Calculated properties

Q: What does DFT-r2SCAN give for Ta (Im-3m) (in tension along [111], other stresses relaxed) (remark: the structure may change to another form before the highest stress; past the first instability in r2SCAN)?
A: The length of the most stretched Ta–Ta bond at 20% tensile strain is 3.432 Å.